compound & symmetry & case & functional & remark & top optical phonon [cm⁻¹] \\
\hline
Al2NP & R3m & +2.4% biaxial strain in the (0001) plane & PET-OMat-S+D3(BJ) (machine-learned potential) & without LO-TO splitting & 645 \\
rhombohedral Zr3Si3N8 & #166 & - & PET-OMat-S (machine-learned potential) & without LO-TO splitting & 823 \\
trigonal YScInN3 & #156 & under +3% shear between [11-20] and [1-100] & DFT-PBE & without LO-TO splitting & 574 \\
1T-TaSe2 & #164 & -2% biaxial strain parallel to (0001) & optB88-vdW & without LO-TO splitting & 261 \\
orthorhombic Mg2Cd2Se3Te & #25 & - & DFT-PBE & without LO-TO splitting & 274 \\
Ru & - & - & PET-MAD-S 1.6 (machine-learned potential) & without LO-TO splitting & 228 \\
orthorhombic HfGeO4 & #65 & - & WC & without LO-TO splitting & 794 \\
hexagonal Fe2SSe & #187 & - & DFT-PBEsol & without LO-TO splitting & 328 \\
tetragonal SnSiGe2 & #122 & -1% biaxial strain parallel to (001) & GFN1-xTB (tight binding) & without LO-TO splitting & 364 \\
tetragonal Sr2BiTaO6 & #87 & - & SevenNet-0 (machine-learned potential) & without LO-TO splitting & 759 \\
orthorhombic AuSn8Sb & #21 & - & PET-OMAD-S (machine-learned potential) & without LO-TO splitting & 135 \\
monoclinic Cd4SSeTe2 & #6 & under an applied pressure of 2 GPa & MACE-MPA-0 (machine-learned potential) & without LO-TO splitting & 248 \\
rhombohedral Mn2SSe & #166 & +1.5% biaxial strain parallel to (0001) & DFT-PBEsol & without LO-TO splitting & 246 \\
hexagonal WMoO4 & #187 & under uniaxial strain of +1% in the [1-100] direction & PET-MAD-S 1.6+D3(BJ) (machine-learned potential) & without LO-TO splitting & 776 \\
monoclinic PtPdGeSi & #6 & - & PET-OMAD-S (machine-learned potential) & without LO-TO splitting & 378 \\
tetragonal Bi2O2Se & #139 & -4.5% [001] uniaxial strain, lateral dimensions fixed & DFT-PBEsol & without LO-TO splitting & 445 \\